DFT results

At the HSE06+D3(BJ) level, a near-interface V_W in a-Al2O3/1L WSe2 (interface 2, 3.2 Å into the single-layer WSe2, bonded to 6 Se) (remark: one site in one model; the carrier is trapped on other atoms nearby; this method missed its lab check) shows an isotropic HFCC (183W) of the atom with the largest spin population, charge state -4 of -19.3 MHz.